First-principles data

When Mg2GaSbN4 (I-4) is calculated with r2SCAN meta-GGA, the bulk modulus B<sub>0</sub> is 144 GPa.